Simulation summary

Calculations on ordered SrCaMg0.5Cd0.5P2 (Cm) with DFT (PBEsol) yield an effective mass of electrons of 0.35 m0.
With r2SCAN+rVV10, we obtain for ordered AlP0.25As0.75 (P3m1) an effective mass of electrons of 0.35 m0.
Calculations on a two-dimensional structure of In2Te5(II) (C2/c) (thickness of 2 layers) with r2SCAN+D3(BJ) (remark: doubtful: the cells may differ in a second way, such as a distortion that only some of them made, so their differences needn't come from the stated change) yield an effective mass of electrons of 0.31 m0.
Calculations on AlPTe2Se2 (P1) with hybrid DFT (HSE06) yield an effective mass of electrons of 0.57 m0.
Calculations on ordered In0.5Al0.5S (P-1) with WC (remark: doubtful: the gap is so narrow that the bands may be inverted) yield an effective mass of electrons of 0.19 m0.
Calculations on a two-dimensional structure of Bi2Se2Te (R3m) (1 monolayer) with HISS yield an effective mass of electrons of 0.13 m0.
Calculations on Pb2CN2Br2 (C2/m) with DFT (PBEsol) yield an effective mass of electrons of 0.51 m0.
With mTASK, we obtain for Ba2GeO2Te2 (P21/m) an effective mass of electrons of 0.25 m0.
Calculations on a two-dimensional structure of TiP2O6F2 (P-3m1) (thickness of 3 layers) with r2SCAN+D3(BJ) yield an effective mass of electrons of 1.04 m0.
With HSE06+D3(BJ), we obtain for a two-dimensional structure of Sb2SSeI2 (Pm) (thickness of 3 layers) an effective mass of electrons of 0.27 m0.
With rVV10, we obtain for HfSe2 (C2/m) (remark: doubtful) an effective mass of electrons of 0.42 m0.
With MGGAC, we obtain for ordered GeSe0.5Te0.5 (R3m) an effective mass of electrons of 0.23 m0.
Calculations on Al2B2P3Sb (R3m) with DFT (PBEsol) yield an effective mass of electrons of 0.36 m0.
Calculations on K4Cu2SbBi (Amm2) with DFT (r2SCAN) yield an effective mass of electrons of 0.31 m0.
With DFT (r2SCAN), we obtain for AgLiTl2I2Cl2 (Pmm2) an effective mass of electrons of 1.20 m0.
With DFT (r2SCAN), we obtain for Mg2BeTeSeS (Cm) an effective mass of electrons of 0.43 m0.
With mBJ, we obtain for ordered Mg0.4Cd0.3Hg0.3S0.2Se0.8 (Pm) an effective mass of electrons of 0.18 m0.
With HSE12+SOC, we obtain for Fr5HF4 (I4/m) an effective mass of electrons of 0.60 m0.
With mBEEF, we obtain for SrPb2Te2Se (C2) an effective mass of electrons of 0.20 m0.
Calculations on Tl2BeGeTe4 (I-42m) with DFT (LDA) yield an effective mass of electrons of 0.51 m0.
With DFT (LDA), we obtain for ordered SnPtS0.5Se3.5 (Cm) an effective mass of electrons of 0.43 m0.
With DFT (r2SCAN), we obtain for HfCrFeAl (F-43m) an effective mass of electrons of 1.48 m0.
With BLYP, we obtain for SrTcO3 (C2/m) an effective mass of electrons of 1.63 m0.
With optPBE-vdW, we obtain for FeNaFr2Cl6 (Fm-3m) an effective mass of electrons of 3.60 m0.
With TM, we obtain for BaTaSbO6 (P312) an effective mass of electrons of 0.55 m0.
With r2SCAN-L, we obtain for Zr3Y4O12 (P-1) an effective mass of electrons of 1.66 m0.
Calculations on PbGe3STe3 (Cm) with DFT (PBEsol) (remark: doubtful) yield an effective mass of electrons of 0.28 m0.
Calculations on MgHfO3 (R-3) with SCAN yield an effective mass of electrons of 2.11 m0.
With BEEF-vdW, we obtain for RaAg2SnSe4 (I222) an effective mass of electrons of 0.24 m0.
With PBEsol+U, we obtain for ordered Mo1.5W0.5OsTe4 (P1) an effective mass of electrons of 0.76 m0.
With HSEsol, we obtain for a sheet of HgGaTeI (P3m1) (2 layers) an effective mass of electrons of 0.13 m0.
Calculations on ZnCaBaP2 (Cmc21) with DFT (PBEsol) yield an effective mass of electrons of 0.31 m0.